Calculations on a free-standing HfO2 slab (parent phase: tetragonal P42/nmc, orientation: (001), cation layers: 6) (reference cell for hkl: 3.6 × 3.6 × 5.2 Å, adsorbate loading per face: 2 HF per 25 Å²) with r2SCAN+rVV10 (remark: not checked against measurements) yield an energy of the parent bulk crystal relative to the bulk monoclinic (P21/c) phase of 127.8 meV per cation.
Calculations on AlH3F* + TaF4* -> TaHF4* + AlH2F* on Al-terminated Al3Ta (110) with rev-vdW-DF2 (remark: this method puts whole depositions too far uphill) yield a ΔE of reaction with adsorbates at infinite separation of -0.24 eV.
Calculations on the P-F pair (P_N–F_N) in wurtzite gallium nitride (charge +2, atom: Ga with 2 N at 1.87 Å, 1 P at 2.18 Å and 1 F at 2.24 Å, 2.2 Å from the defect) with DFT-r2SCAN yield a net Bader charge on Ga in the ground state of 1.41 e and a change in Ga Bader charge relative to the perfect crystal of -0.20 e.
Calculations on a lone Zn adatom on a single pseudomorphic Zn layer supported on Cu(100) with r2SCAN+rVV10 (remark: this method missed its lab check on metal adatoms; the added element's arrangement is assumed) yield an energy of adsorption from the free atom (negative for stable adsorption) of -1.045 eV.
Calculations on an O atom (bonded to 1 In, 1 Ga and 1 Zn; 2.97 Å from the defect) at an O vacancy (charge +2; the missing O was bonded to 2 Ga and 1 Zn; nearest metals Zn at 1.9 Å, Ga at 2.1 Å, Ga at 2.7 Å, In at 3.6 Å and Ga at 3.8 Å) in amorphous InGaZnO4 with DFT-r2SCAN (remark: not checked against measurements; a learned potential made the glass; includes a lasting rearrangement of the glass; without the cell's charged background, about 0.2 eV higher per unit of positive charge; with the core hole its sign may differ) yield an initial-state chemical shift of the O 1s binding energy from its mean in the defect-free film of -0.20 eV and an initial-state ΔBE(O 1s) vs. the same atom without the defect of -0.03 eV.
With HSE06 + Boltzmann transport with a constant mean free path, we obtain for NaCl-type yttrium monoselenide (relaxed using the r2SCAN functional) (remark: the same calculation in r2SCAN missed its lab check; the lattice has imaginary phonons at 295 K in one or more functionals) an ordinary Hall coefficient R_0 in the weak-field limit at 295 K (negative for electron-like carriers) of -2.32 ×10⁻¹⁰ m³/C.
With HISS, we obtain for Sn_In-H complex near the a-HfO2/a-In3GaZn2O8 interface (a-In3GaZn2O8 side of interface 1, d = 6.6 Å) (remark: one site in one model; not checked against measurements) an energy change on passivation, atoms exchanged with H2 molecules, Fermi level at midgap of amorphous In3GaZn2O8 (negative if exothermic) of -1.76 eV.
Calculations on a Si monovacancy in tungsten disilicide (WSi2) (I4/mmm) with r2SCAN + defect scattering theory (remark: not checked against measurements; only the initial slope, as a whole at.% may add far less; may not be converged with the cell's size) yield an average residual resistivity per at.% over crystal directions, dilute limit of 138 μΩ cm per at.%, a dilute-limit defect resistivity per at.% for current along a of 147 μΩ cm per at.% and a dilute-limit defect resistivity per at.% for current along c of 121 μΩ cm per at.%.
Calculations on an O atom (bonded to 3 In and 1 Ga; to 2 In and 1 Ga without the defect; 2.70 Å from the defect) at an O vacancy holding two H (charge +2; as one H on metal and a hydroxyl; the missing O was bonded to 3 In and 1 Ga; nearest metals In at 2.1 Å, Ga at 2.1 Å, In at 2.4 Å, In at 2.6 Å and In at 3.3 Å) in amorphous In-Ga oxide (In:Ga = 2:1) with LAK on r2SCAN geometries (remark: such values missed their lab check; a learned potential made the glass) yield a C_Q(¹⁷O) of 3.07 MHz.
Calculations on P21/c ZrO2 (epitaxial constraint: polar phase (111), biaxial strain -3%, orientation chosen by lowest energy for this phase) with r2SCAN+rVV10 (remark: not checked against measurements) yield a pseudocubic short-axis length of 5.106 Å, an intermediate pseudocubic lattice constant of 5.124 Å and a length of the longest pseudocubic cell edge of 5.261 Å.
With HSE06 on r2SCAN geometries, we obtain for a Zn atom (bonded to 4 O; to 5 O without the defect; 3.53 Å from the defect) at an O vacancy (charge +2; the missing O was bonded to 2 In and 1 Ga; nearest metals In at 2.2 Å, In at 2.5 Å, Ga at 3.0 Å, Ga at 3.1 Å and In at 3.3 Å) in amorphous In-Ga-Zn-O (In:Ga:Zn = 3:1:2) (remark: such values missed their lab check; a learned potential made the glass; includes a lasting rearrangement of the glass) a zinc-67 quadrupolar coupling C_Q of -28.6 MHz.
Calculations on N(CH3)2 adsorbed on the Al/Ir termination of IrAl(110) with RPBE//rev-vdW-DF2 (remark: the same calculation in rev-vdW-DF2 missed its lab check) yield a formation energy referenced to gas-phase CH4, NH3 and H2 of 2.59 eV.
With rev-vdW-DF2//r2SCAN+rVV10, we obtain for the reaction C4H12NOSi* + H2O → C4H13NOSi + OH* at a full inhibitor layer of bis(dimethylamino)dimethylsilane (bound by SiMe2(NMe2)2 + H* → SiC4H12N* + C2H7N; 2.0 per nm²) on amorphous TiO2 with 4.1 OH per nm² (1.46 nm² cell) (remark: r2SCAN+rVV10 missed its lab check on layers' densities and losses; one patch of a glass that a learned potential made) an adsorbed-product state energy with respect to the isolated reactants of -0.38 eV, a reaction energy from the separated reactants to the separated products of 0.96 eV and an energy required to desorb the gaseous product of 1.34 eV.
With rev-vdW-DF2, we obtain for COH* on Si-terminated TaSi2(10-12) a shortest C–Si bond length between adsorbate and surface of 1.91 Å, a shortest C–Ta bond length between adsorbate and surface of 2.17 Å, a d(C–O) in the adsorbate of 1.39 Å and a d(O–H) in the adsorbate of 0.98 Å.
Calculations on a Ta atom occupying an Al lattice site in zinc-blende aluminum arsenide with DD-RSH-CAM yield an emission FWHM at 300 K for electron capture in charge state +1 of 0.22 eV.
Calculations on polar orthorhombic (Pca21) Hf0.5Zr0.5O2 with Mg on 3.12% of the cation sites and compensating vacancies on 1.56% of the O sites ((001) film at -2% biaxial strain, one quasi-random Zr16Hf15MgO63 cell, uniform polarization reversal with oxygen crossing the cation planes, through Pbcm) with DFT (LDA) (remark: the same calculation in r2SCAN+rVV10 missed its lab check; real films switch at far lower fields) yield an intrinsic coercive field from the maximum slope of the switching path, forward of 19.3 MV/cm and an E_c (intrinsic, max. path slope, backward) of 19.4 MV/cm.
Calculations on the reaction [C6H5N]H* + Ru(EtCp)2 → [C6H5N]Ru(EtCp)* + EtCpH (Ru(EtCp)2 = bis(ethylcyclopentadienyl)ruthenium) at a full inhibitor layer of aniline (bound by aniline + OH* → C6H6N* + H2O; 3.9 per nm²) on a-Ta2O5 slab with 4.7 surface OH per nm² (slab cell with a surface area of 1.27 nm²) with rev-vdW-DF2//r2SCAN+rVV10 (remark: not checked against measurements; a spectator ligand has slipped on or left its metal; one patch of a glass that a learned potential made; the slab has a lower form) yield an adsorbed-product state energy with respect to the isolated reactants of 2.60 eV.
With ωB97M-V//r2SCAN+rVV10, we obtain for the reaction Ga* + NbCl5(g) → [1 Nb in Ga's place, with 2 Cl adsorbed]* + GaCl3(g) at a top Ga atom (originally bonded to 3 O) on bare β-Ga2O3(010) (1.37 nm² cell) (remark: not checked against measurements; the surface is metastable, as it has a lower form) a reaction energy for the conversion step of -4.79 eV.
Calculations on the H-F pair (H_i–F_i) in zinc-blende SiGe (an ordered alloy, charge 0, C3v symmetry, atom: the defect's H, with 1 Ge and 1 Si as neighbours) with DFT-r2SCAN yield an on-site force constant along the stiffest axis (all other atoms fixed) of 14.5 eV/Å², a second-largest eigenvalue of the single-atom Hessian (all other atoms frozen) of 0.78 eV/Å², a self-force constant along the softest principal axis with the rest of the lattice frozen of 0.75 eV/Å² and an E_ZP(H) − E_ZP(D) in the harmonic approximation of 52 meV.
Calculations on the conversion 2 SnCl2 (solid) → Sn2Cl4 (gas) (chain structure, space group Pnma, 4 formula units per primitive cell) with rev-vdW-DF2 (remark: this method missed its lab check on differences between like compounds; this functional's sublimation energies depend on the pseudopotentials) yield an electronic sublimation energy (no vibrational corrections) of 164.7 kJ mol⁻¹ and a molar enthalpy of sublimation at T = 298 K of 160.3 kJ mol⁻¹.
Calculations on the reaction [SeO3(OH)]⁻(aq) ⇌ [SeO4]²⁻(aq) + H⁺(aq) with LC-ωPBE-D3(BJ)/SMD//B3LYP-D4 with no outer waters and a literature proton hydration energy (remark: the same calculation in ωB97M-V/SMD missed its lab check; the method's mean absolute error on like measurements is 4.1 log units) yield a −log₁₀ K_a (T = 25 °C) of 5.8.
With RPBE//rev-vdW-DF2, we obtain for an adlayer of CoCp on Al/Co-terminated CoAl(110) (0.91 nm² cell) (remark: not checked against measurements; may include the slab's own magnetism) a mean energy of formation per adsorbate from Co(s), CH4(g) and H2(g) at 1.1 per nm² of 5.98 eV, a mean energy of formation per adsorbate from Co(s), CH4(g) and H2(g) at 3.3 per nm² of 6.57 eV and a mean energy of formation per adsorbate from Co(s), CH4(g) and H2(g) at 4.4 per nm² of 7.13 eV.
Calculations on rock salt AlN with Ge on 12.5% of the cation sites and compensating vacancies on 4.17% of the cation sites (stress-free, one quasi-random Al40Ge6N48 cell) with HSE06 on r2SCAN+rVV10 geometries (remark: the same calculation in r2SCAN+rVV10 missed its lab check) yield a ΔE relative to wurtzite of 336.2 meV per formula unit.
Calculations on a Re atom occupying an Al lattice site in corundum (alumina) with DD-RSH-CAM yield a r_min(Re–O), charge state q = +1 of 1.97 Å, a Δr(Re) from the lattice site, q = +1 of 0.03 Å, a r_min(Re–O), charge state q = 0 of 2.00 Å, a Δr(Re) from the lattice site, q = 0 of 0.03 Å, a r_min(Re–O), charge state q = -1 of 2.08 Å and a Δr(Re) from the lattice site, q = -1 of 0.09 Å.
Calculations on monoclinic (P21/c) HfO2 with Mg on 6.25% of the cation sites and compensating vacancies on 3.12% of the O sites (clamped to the polar phase's (111) plane at +2% biaxial strain, in its own lowest orientation, one quasi-random Hf30Mg2O62 cell) with r2SCAN+rVV10 (remark: not checked against measurements) yield a ⟨ε^S⟩, static relative permittivity of 18.2, a static ε_zz at fixed strain, z along the film normal, the long axis at about 55° and the twofold axis at about 55° to z, and z within the obtuse angle of 17.9, an average ion-clamped dielectric constant ε_∞ of 4.57, a minimum principal value of the static relative permittivity tensor at fixed strain of 15.5, an intermediate principal value of the clamped static dielectric tensor of 18.4 and a highest principal static relative permittivity at constant strain of 20.6.
With r2SCAN ΔSCF on r2SCAN+rVV10 geometries, we obtain for an N atom (in a molecule with no bond to the surface; bonded to 2 C; accepting an H bond from O) of intact adsorbed pyridine on amorphous SiO2 surface with OH at an areal density of 4.1 nm⁻² (adsorbed at a surface density of 0.69 × 10¹⁴ per cm²) (remark: not checked against measurements; one small patch, and a learned potential made the glass; the surface is metastable, as it has a lower form) a core-level N 1s binding-energy shift (relative to N bonded to 2 C in gaseous pyridine) of 0.41 eV, an initial-state part of the N 1s shift (relative to N bonded to 2 C in gaseous pyridine) of 1.27 eV and a final-state (screening) part of the N 1s shift (relative to N bonded to 2 C in gaseous pyridine) of -0.86 eV.
With detailed balance with unit sticking on rev-vdW-DF2, we obtain for HMe-amd adsorbed on Co/Si-terminated CoSi(100) (HMe-amd: N,N'-dimethylacetamidine) (remark: this method missed its lab check on binding energies) a log10 k_des (s⁻¹) at 200 °C of -0.1, a log10 k_des (s⁻¹) at 300 °C of 3.3 and a log10 k_des (s⁻¹) at 400 °C of 5.7.
With rev-vdW-DF2, we obtain for a layer of adsorbed NH2 on Si/Ti-terminated C54-phase TiSi2(131) (lattice parameters a < b < c) (lateral cell area: 1.11 nm²) (remark: the surface itself rearranges) a work function Φ at 11.8 nm⁻² of 2.29 eV and an average Bader charge per adsorbate at a coverage of 11.8 nm⁻² of -0.75 e.
With DFT-PBEsol, we obtain for Zn-Hf co-doped wurtzite Al0.75Sc0.25N with 8.33% Zn and 8.33% Hf on the cation sites (fully relaxed, single Al28Sc12Hf4Zn4N48 SQS) (remark: the same calculation in r2SCAN+rVV10 missed its lab check) an ion-clamped dielectric constant perpendicular to c of 5.66 and an ε_∞,∥ of 6.04.
With r2SCAN+rVV10, we obtain for a fully strained (unrelaxed in-plane) epitaxial Co layer on Nb(110) a lower principal misfit strain (positive if stretched) (against its own hcp (0001)) of 9.1 %, a higher principal misfit strain (positive if stretched) (against its own hcp (0001)) of 33.7 % and an in-plane misfit strain with respect to bcc (110) of the same atomic volume (positive in tension) of 19.3 %.
Calculations on the Al interstitial in zinc-blende indium phosphide (+3 charge state, 1 × 10²⁰ defects per cm³, excluding phonon scattering by free carriers) with PBEsol (partly with r2SCAN force constants) + T-matrix and Boltzmann transport (remark: the same calculation in r2SCAN missed its lab check on dopants that give free carriers; the defect's scattering is probably a little low) yield an average rate of phonon scattering by defects at 0.5 THz of 0.020 ns⁻¹, an average rate of phonon scattering by defects at 1 THz of 1.4 ns⁻¹, an average rate of phonon scattering by defects at 1.5 THz of 60 ns⁻¹, an average rate of phonon scattering by defects at 2 THz of 81 ns⁻¹ and an average rate of phonon scattering by defects at 3 THz of 110 ns⁻¹.
Calculations on the gas-phase protolysis Co(tmeda)Cl2 + HI → Co(tmeda)ClI + HCl (tmeda: tetramethylethylenediamine) with ωB97X-D3(BJ) yield a distance between the newly bonded Co and I atoms in the first product of 2.53 Å, a Mayer bond order of the new Co-I bond in the first product of 0.91, a Hirshfeld partial charge on the Co atom of the first product of 0.23 e, a d(H–Cl) of the new bond in the second product of 1.28 Å and a Mayer bond order (MBO) of the newly formed H–Cl bond in the second product of 0.99.